Computed values

formula  space group  system  experimental value  method  result
MnSr2O3Cl  P4/nmm  -  -  r²SCAN  mass per unit volume 4.74 g/cm³; E_coh 5.12 eV per atom; electronic density of states at the Fermi level N(EF) 0.14 per eV per atom
TbRuB2  Pnma  -  -  GGA-PBE  mass per unit volume 9.28 g/cm³; formation energy ΔEcp relative to the most competing phases -7 meV/atom; electronic density of states at the Fermi level N(EF) 0.72 per eV per atom
VCoAs  Pnma  no spin  -  GGA-PBE  mass per unit volume 8.00 g/cm³; E_coh 4.86 eV per atom; electronic density of states at the Fermi level N(EF) 1.18 per eV per atom
GaRbO2  C2/c  -  -  r²SCAN  mass per unit volume 4.03 g/cm³; E_coh 4.18 eV per atom
CdSc3N  Pm-3m  -  -  r²SCAN  mass per unit volume 4.91 g/cm³; E_coh 4.71 eV per atom; electronic density of states at the Fermi level N(EF) 0.16 per eV per atom
Sc3Na3C2Cl4  P-3m1  -  -  r²SCAN  mass per unit volume 2.93 g/cm³; E_coh 4.56 eV per atom
L12 Ir3Ta  Pm-3m  -  density = 20.6 g/cm³ (approximate)  r²SCAN  mass per unit volume 21.24 g/cm³; E_coh 8.08 eV per atom; electronic density of states at the Fermi level N(EF) 0.28 per eV per atom
allabogdanite (Fe2P)  Pnma  -  density = 6.86 g/cm³ (allabogdanite)  r²SCAN  mass per unit volume 7.12 g/cm³; formation energy ΔEcp relative to the most competing phases 7 meV/atom; E_coh 4.56 eV per atom; electronic density of states at the Fermi level N(EF) 0.23 per eV per atom
Gd3RbO4F2  P21/m  -  -  r2SCAN+rVV10  mass per unit volume 6.89 g/cm³; formation energy ΔEcp relative to the most competing phases 77 meV/atom; E_coh 6.33 eV per atom
(H2O2)(Cl2)2  P21/c  -  -  r2SCAN+D3  mass per unit volume 1.96 g/cm³
ScSr2O3Cl  P4/nmm  -  -  r2SCAN+rVV10  mass per unit volume 4.35 g/cm³; formation energy ΔEcp relative to the most competing phases -26 meV/atom; E_coh 5.96 eV per atom
CuCs2O2  Ibam  -  -  r²SCAN  mass per unit volume 5.18 g/cm³; formation energy ΔEcp relative to the most competing phases 135 meV/atom; E_coh 3.22 eV per atom
FeO  I41/a  -  FeO (cubic, Fm-3m): density = 6 g/cm³ (298 K)  r2SCAN+U  mass per unit volume 5.80 g/cm³
Cr2LaGe2  I4/mmm  -  -  GGA-PBE  mass per unit volume 6.72 g/cm³; formation energy ΔEcp relative to the most competing phases 73 meV/atom; E_coh 4.36 eV per atom; electronic density of states at the Fermi level N(EF) 0.54 per eV per atom
Mg3Y  R-3m  -  -  GGA-PBE  mass per unit volume 2.65 g/cm³; E_coh 2.25 eV per atom; electronic density of states at the Fermi level N(EF) 0.91 per eV per atom
PdF4  I41md  -  -  r2SCAN+rVV10  mass per unit volume 4.96 g/cm³; E_coh 2.99 eV per atom
AgCaSi2  Cmcm  -  -  r²SCAN  mass per unit volume 4.32 g/cm³; formation energy ΔEcp relative to the most competing phases 42 meV/atom; E_coh 3.92 eV per atom; electronic density of states at the Fermi level N(EF) 0.22 per eV per atom
SnMn2O4  Fd-3m  -  -  r2SCAN+U  mass per unit volume 5.58 g/cm³
AgTl2BSe4  P-1  -  -  r2SCAN+rVV10  mass per unit volume 7.02 g/cm³; E_coh 3.38 eV per atom
Be2Sc  P6/mmm  -  -  r²SCAN  mass per unit volume 2.53 g/cm³; formation energy ΔEcp relative to the most competing phases 113 meV/atom; E_coh 3.93 eV per atom; electronic density of states at the Fermi level N(EF) 0.48 per eV per atom
Ga3Co  P42/mnm  -  -  GGA-PBE  mass per unit volume 7.01 g/cm³; formation energy ΔEcp relative to the most competing phases -60 meV/atom; E_coh 3.48 eV per atom; electronic density of states at the Fermi level N(EF) 0.22 per eV per atom
FeNaF4  I41/a  -  FeNaF4 (NaNbO2F2 type, P21/c): density = 3.28 g/cm³ (single crystal, measured density)  r2SCAN+U  mass per unit volume 3.48 g/cm³; formation energy ΔEcp relative to the most competing phases 55 meV/atom
ScMn2LiSe4  P21/c  -  -  r2SCAN+rVV10  mass per unit volume 4.98 g/cm³; formation energy ΔEcp relative to the most competing phases 35 meV/atom; E_coh 4.29 eV per atom
RbNaSi2H6  Cm  -  -  r²SCAN  mass per unit volume 1.72 g/cm³; E_coh 2.65 eV per atom